First-principles data

Calculations on the Sn-Li pair (Sn_{In}–Li_{Zn}) in InGaZnO₄ [P2/m, #10] (ordered cation distribution, stable (not metastable) configuration for each charge state) with HSEsol (remark: not checked against measurements) yield a relaxation volume in charge state 0 of -4.0 Å^3, a slope of the defect formation energy versus biaxial strain in the (001) plane (tensile positive) for charge state 0 of 52 meV/% and a dE_f/dε (uniaxial stress ∥ [100], tensile ε > 0, q = 0) of 13 meV/%.
With r²SCAN ΔSCF on HSE06 geometries, we obtain for an In atom (bonded to 6 O at 2.16 to 2.36 Å; 7.0 Å into the amorphous In2O3 from the interface) in a stack of all-amorphous HfO₂-on-In₂O₃ stack (remark: atoms' shifts narrowly missed their lab check; one small model of the interface) an In 3d chemical shift from the average binding energy in the bulk-like region of the amorphous In₂O₃ of 0.21 eV.
With GGA-PBEsol, we obtain for As replacing Si at the coincidence interface between Si-terminated CoSi₂(111) and Si-terminated 3C-SiC(111) (one solute atom per 1.10 nm², with SiC strained 1.5% and 1.5% to fit a 9:13 surface-cell match at 13.9° rotation) (remark: the same calculation in r2SCAN missed its lab check; an idealized interface, with no sites tried inside the SiC; includes a transfer of charge that parted faces wouldn't have) an effect of solute on work of separation, per solute atom, Rice-Wang (positive = cohesion-enhancing, negative = embrittling), SiC-side fracture surface carrying the solute of -0.72 eV.
With LAK on r²SCAN geometries, we obtain for an O atom (bonded to 2 In and 2 Ga; 2.73 Å from the defect) at interstitial H (charge -1; as H on metal; nearest metals In at 1.8 Å, In at 2.1 Å, Ga at 2.9 Å, In at 3.0 Å and Ga at 3.4 Å) in amorphous oxide with a metal composition of In:Ga:Zn = 2:3:1 (remark: such values missed their lab check; a learned potential made the glass; usually not the lowest form at this charge) a ¹⁷O quadrupole coupling constant (C_Q) of -2.74 MHz.
With r²SCAN+rVV10, we obtain for the polar Pca2₁ phase of HfO₂ with 12.5 cat.% Ti ((111) film, -2% epitaxial strain, one Hf₂₈Ti₄O₆₄ SQS supercell) (remark: not checked against measurements) an a-axis lattice parameter of 5.161 Å, a b-axis length of 4.941 Å and a c-axis lattice constant of 4.981 Å.
Calculations on an isolated pair of neutral Tc and Bi atoms (lowest electronic state found, relative to the separate atoms) with scalar-relativistic Hartree-Fock (remark: not checked against measurements) yield an interatomic potential at 0.4 Å of 8074.7 eV, an interatomic potential at 0.45 Å of 5648.4 eV, an interatomic potential at 0.5 Å of 4069.5 eV, an interatomic potential at 0.6 Å of 2270.2 eV, an interatomic potential at 0.7 Å of 1323.9 eV and an interatomic potential at 0.8 Å of 788.5 eV.
With r²SCAN, we obtain for the Zn-C pair (Zn_{In}–C_{O}) in bixbyite In₂O₃ (charge +3, C1 symmetry, local vibrational mode: the 3rd highest of 3, mainly a stretch of Zn-C) (remark: its lab check passed, but had no case like this) a harm. freq. of 773 cm-1 and a harmonic LVM frequency (defect carbon as ¹³C instead of ¹²C) of 764 cm-1.
With rev-vdW-DF2, we obtain for H abstraction from adsorbed SiH₂OC(CH₃)(CHC(CH₃)(O)), giving SiHOC(CH₃)(CHC(CH₃)(O))* + H*, on Si-terminated NiSi₂(111) (remark: this method missed its lab check) an activation energy from the adsorbed reactant of 0.51 eV.
With CCSD(T)//ωB97X-D3(BJ), we obtain for gaseous In(NH2)2 (name: diamidoindium) (remark: not checked against measurements) a vertical ionization energy of 7.58 eV, an adiabatic ionisation potential (AIP) of 6.69 eV, a vertical electron affinity of 1.45 eV, an electron affinity (adiabatic) of 1.88 eV and a vertical detachment energy of the anion of 2.15 eV.
With RPBE//r²SCAN+rVV10, we obtain for the reaction Mo(NtBu)2(NMe2)2 → C12H29MoN4* + H* (by C-H scission; Mo(NtBu)2(NMe2)2 = bis(tert-butylimido)bis(dimethylamido)molybdenum) on Mo(110) (clean surface) (slab cell with a surface area of 1.54 nm²) (remark: not checked against measurements) a reaction energy with the products still adsorbed and the surface annealed, referenced to the separated reactants of -1.19 eV.
Calculations on bond cleavage in CH₃CHCH₂* yielding CH₃CHCH* and H* on the Mo/N-terminated (001) facet of β-phase Mo₂N with harmonic transition-state theory on optB88-vdW//rev-vdW-DF2 (remark: the same calculation in rev-vdW-DF2 missed its lab check on barriers) yield a log10(k_f/s⁻¹) at 200 °C of 8.5, a log10(k_f/s⁻¹) at 300 °C of 9.3, a log10(k_f/s⁻¹) at 400 °C of 9.8, a base-10 logarithm of the per-site reverse rate constant in s⁻¹ at 300 °C and unit coverages of 7.3 and a log10 of the probability of reaction per surface impingement from the gas at 300 °C of 0.0.
With HSE06, we obtain for the N-Ga pair (N_{O}–Ga_{Si}) in α-quartz SiO₂ (charge +1, spin 1/2, about C1 symmetry, nucleus: N with 1 O at 1.33 Å, 1 Si at 1.82 Å and 1 Ga at 1.95 Å, part of the defect and with the most spin) a ¹⁴N HFC principal value A_ii (lowest in magnitude) of 2.03 MHz, an intermediate-magnitude principal value of the ¹⁴N hyperfine tensor of 4.31 MHz, a ¹⁴N hyperfine A-tensor eigenvalue with the largest absolute value of 110 MHz and a core contribution to A_iso(¹⁴N) of -35.5 MHz.